compound, symmetry, system, functional, remark, result
HfO2, Pca21, "vacancy of O next to interstitial H, charge +1, at a 3-fold site of O, C1 symmetry, local vibrational mode: the 2nd highest of 3", r2SCAN meta-GGA, the H fills the vacancy, share of the mode's kinetic energy (on the defect's H) 0.93
α-quartz SiO2, P3221, "B on Si's site next to S on O's site, charge 0, C1 symmetry, local vibrational mode: the 2nd highest of 4", r2SCAN meta-GGA, -, "share of the mode's kinetic energy (on the defect's B) 0.47; share of the mode's kinetic energy (on an O 1.38 Å from the defect's B, the higher in share of 2 such) 0.25; share of the mode's kinetic energy (on an O 1.38 Å from the defect's B, the lower in share of 2 such) 0.09; angle of the motion from the c axis (for the defect's B) 51 degrees"